{"compound": "Ag8PdZnAl2", "space_group": "Cm", "system": "close pair", "method": "SCAN+rVV10", "DOS near E_F (about ±0.4 eV) [states/eV per atom]": 0.294}